Calculated properties

With SevenNet-l3i5 (machine-learned potential), we obtain for rhombohedral Sc3O (R-3c, #167) a lowest optical phonon frequency at Γ (imaginary shown as negative) of 121.5 1/cm.
With PET-OMat-S (machine-learned potential), we obtain for monoclinic Ag2MgSnSe2Te2 (C2, #5) a lowest optical phonon frequency at Γ (imaginary shown as negative) of 31.87 1/cm.